{"formula": "Cu3AsTe4", "sg": "Pmn2_1", "case": "substitutional Al impurity at the As site (Al_As), 1 out of 4", "xc": "PET-MAD-S 1.6 (machine-learned potential)", "substitution energy [eV]": -1.62}
{"formula": "La2Rh4AgAs3", "sg": "C222", "case": "Cu substituting for Rh (site 2 of 3), 1 in 12", "xc": "r²SCAN+SOC", "remark": "doubtful: it includes the strain energy of another functional's geometry", "substitution energy [eV]": 1.16}
{"formula": "ZnTa3C2", "sg": "P6_3/mmc", "case": "substitutional B impurity at the C site (B_C), 1 out of 16", "xc": "r2SCAN", "substitution energy [eV]": 0.14}
{"formula": "SrHfO3", "sg": "Cmcm", "case": "Ba substituting for Sr (8-fold site), 1 in 8", "xc": "rVV10", "remark": "doubtful: it includes the strain energy of another functional's geometry", "substitution energy [eV]": 0.06}
{"formula": "Al2AsSb", "sg": "I-42d", "case": "Ga substituting for Al, 1 in 20", "xc": "r2SCAN", "substitution energy [eV]": 0.23}
{"formula": "Ir3RuCa2Si4", "sg": "P-4m2", "case": "substitutional La impurity at the Ca site (La_Ca), 1 out of 8", "xc": "vdW-DF-C09", "remark": "doubtful: it includes the strain energy of another functional's geometry", "substitution energy [eV]": -0.60}
{"formula": "Hf2Ge", "sg": "I4/mcm", "case": "Cr substituting for Ge, 1 in 8", "xc": "LDA", "remark": "doubtful: it includes the strain energy of another functional's geometry", "substitution energy [eV]": 3.60}
{"formula": "InNiNb4C2", "sg": "P-6m2", "case": "substitutional Co impurity at the Ni site (Co_Ni), 1 out of 4", "xc": "PET-OMat-S (machine-learned potential)", "substitution energy [eV]": 0.23}
{"formula": "AlGa6P3As4", "sg": "Cm", "case": "substitutional Pb impurity at the Ga site (Pb_Ga) (site 3 of 6), 1 out of 18", "xc": "PBEsol", "substitution energy [eV]": 1.92}
{"formula": "Zr4InN3", "sg": "P63/mmc", "case": "P substituting for N (site 2 of 2), 1 in 18", "xc": "r2SCAN", "substitution energy [eV]": 2.36}
{"formula": "OsBr4", "sg": "Cmmm", "case": "substitutional Sb impurity at the Os site (Sb_Os), 1 out of 6", "xc": "SevenNet-l3i5 (machine-learned potential)", "remark": "doubtful: it includes the strain energy of another functional's geometry", "substitution energy [eV]": -1.64}
{"formula": "Bi3Pt2Te", "sg": "P-3", "case": "substitutional P impurity at the Te site (P_Te), 1 out of 6", "xc": "r²SCAN+SOC", "remark": "doubtful: it includes the strain energy of another functional's geometry", "substitution energy [eV]": 0.53}
{"formula": "CuY3SiS7", "sg": "P6_3", "case": "substitutional Se impurity at the S site (Se_S) (site 1 of 3), 1 out of 28", "xc": "PBEsol", "substitution energy [eV]": 0.54}
{"formula": "CuCa4", "sg": "P-1", "case": "substitutional Ag impurity at the Cu site (Ag_Cu), 1 out of 6", "xc": "rMS-RPBEl", "remark": "doubtful: it includes the strain energy of another functional's geometry", "substitution energy [eV]": -0.58}
{"formula": "Ti2WC2Si", "sg": "P6_3/mmc", "case": "substitutional Sb impurity at the Si site (Sb_Si), 1 out of 8", "xc": "PET-OMat-S (machine-learned potential)", "substitution energy [eV]": 0.71}
{"formula": "Mo5Si3", "sg": "C2/c", "case": "substitutional Li impurity at the Si site (Li_Si) (next to 8 Mo and 2 Si), 1 out of 12", "xc": "HSE06", "substitution energy [eV]": 1.76}
{"formula": "Co3Fe2Ge", "sg": "P-3m1", "case": "substitutional Ni impurity at the Fe site (Ni_Fe) (site 2 of 3), 1 out of 12", "xc": "HSE06", "remark": "doubtful: it includes the strain energy of another functional's geometry", "substitution energy [eV]": 0.99}
{"formula": "GaScY6N8", "sg": "R-3m", "case": "substitutional S impurity at the N site (S_N) (site 2 of 4), 1 out of 24", "xc": "PET-OMat-S (machine-learned potential)", "substitution energy [eV]": 0.11}
{"formula": "MoNb2Ta2Se10", "sg": "Cm", "case": "substitutional Bi impurity at the Se site (Bi_Se) (site 8 of 10), 1 out of 30", "xc": "r²SCAN+rVV10", "remark": "doubtful: it includes the strain energy of another functional's geometry", "substitution energy [eV]": 1.99}
{"formula": "InLa2Ge2", "sg": "P4/mbm", "case": "substitutional Hg impurity at the In site (Hg_In), 1 out of 6", "xc": "PBEsol", "substitution energy [eV]": 0.13}
{"formula": "Ru", "case": "Mn substitutional (Mn_Ru), 1 out of 36", "xc": "r2SCAN", "substitution energy [eV]": 0.53}
{"formula": "Ca2Sr5", "sg": "C2/m", "case": "substitutional Ba impurity at the Ca site (Ba_Ca), 1 out of 8", "xc": "PBEsol", "substitution energy [eV]": 0.00}
{"formula": "CrB-type ScSi", "case": "substitutional Fe impurity at the Sc site (Fe_Sc), 1 out of 14", "xc": "PET-OMat-S (machine-learned potential)", "substitution energy [eV]": 2.48}
{"formula": "Zn6Hg2S5Se3", "sg": "R3m", "case": "substitutional Te impurity at the Se site (Te_Se) (site 1 of 3), 1 out of 9", "xc": "HSE06", "substitution energy [eV]": 0.75}
{"formula": "Pd", "case": "Pt substitutional (Pt_Pd), 1 out of 27", "xc": "PBEsol", "substitution energy [eV]": -0.11}
{"formula": "Al8Cu3Ni3Ir2", "sg": "P4mm", "case": "substitutional Li impurity at the Cu site (Li_Cu) (next to 8 Al, 1 Cu and 5 Ir), 1 out of 6", "xc": "r²SCAN+SOC", "remark": "doubtful: it includes the strain energy of another functional's geometry", "substitution energy [eV]": -0.41}
{"formula": "SiGe", "sg": "P-4m2", "case": "As substituting for Ge (next to 4 Si), 1 in 32", "xc": "r2SCAN", "remark": "doubtful", "substitution energy [eV]": 0.45}
{"formula": "alpha-NaVO3", "sg": "C2/c", "case": "N substituting for O (2-fold site), 1 in 24", "xc": "r2SCAN", "substitution energy [eV]": 5.00}
{"formula": "Ag2Pd9Nb", "sg": "P4/mmm", "case": "substitutional In impurity at the Pd site (In_Pd) (site 1 of 4), 1 out of 18", "xc": "r2SCAN", "substitution energy [eV]": 0.41}
{"formula": "C14 HfMn2", "sg": "P63/mmc", "case": "V substituting for Hf, 1 in 12", "xc": "r2SCAN", "remark": "doubtful: the cells may be in different spin or electronic states, so their differences needn't come from the stated change", "substitution energy [eV]": 0.43}
{"formula": "Al2Ga4P3Sb3", "sg": "Pm", "case": "substitutional B impurity at the Ga site (B_Ga) (next to 1 P and 3 Sb), 1 out of 8", "xc": "r²SCAN+D4+SOC", "substitution energy [eV]": 1.12}
{"formula": "wolframite-type NbInO4", "case": "substitutional Fe impurity at the In site (Fe_In), 1 out of 4", "xc": "PBEsol", "substitution energy [eV]": 1.53}